Calculated properties

IrSnTe (P21/c), lattice parameters set to IrSnSe values by r2SCAN (remark: without LO-TO splitting) => top zone-centre optical mode 265 cm^-1